crystal; system; functional; result
L12 PtPd3; -; DFT-PBEsol; "average DOS within approximately ±0.2 eV of the Fermi level 1.878 states/eV per atom; mean carrier speed at the Fermi energy 2.824 10⁵ m/s; shear modulus (VRH average) 65.21 GPa; Hill-averaged Young's modulus 179.4 GPa; C11 289.5 GPa; C12 215.7 GPa"
TaSnSe4; isolated sheet, biaxial in-plane strain ε = +4.8%; revPBE; average DOS within approximately ±0.2 eV of the Fermi level 0.295 states/eV per atom